Calculated properties

Pt(111)/a-SiO₂/Pt(111) stack, interface-2 by HSE (remark: one small model of the interface; run without spin; this method failed its lab check) -> electron Schottky barrier height at the metal/oxide interface 4.08 eV